formula & space group & functional & remark & magnetic moment [μB/atom] \\
\hline
Ba2Mo2O3(O2)F8 & P1 & r2SCAN & - & 0.00 \\
Al2V4O9 & P-3c1 & r2SCAN & the magnetic order is undecided & 0.00 \\
LiTiW3Si8N16 & R3m & r2SCAN & - & 0.00 \\
NiNb$_{5}$Ge$_{3}$ & P6$_{3}$/mcm, no. 193 & r2SCAN & the magnetic order is undecided & 0.06 \\
GaSbO$_{3}$ & R$\bar{3}$, no. 148 & r2SCAN & - & 0.00 \\
W$_{3}$C$_{15}$As$_{2}$O$_{15}$ & P$\bar{1}$, no. 2 & r²SCAN+rVV10 & - & 0.00 \\
Ta$_{9}$S & P4/mmm, no. 123 & r²SCAN+D4 & - & 0.00 \\
Ag$_{3}$O & P$\bar{3}$1m, no. 162 & r2SCAN & - & 0.00 \\